Simulation summary

| Crystal | Symmetry | Method | Computed smallest direct gap [eV] |
|---|---|---|---|
| ordered Mg0.25Cd0.5Hg0.25S | Amm2 | HSE03 | 1.682 |